First-principles data

formula & symmetry & theory & effective mass of electrons [m_e] \\
\hline
CdRbBr$_{3}$ & P6$_{3}$mc & r2SCAN & 0.34 \\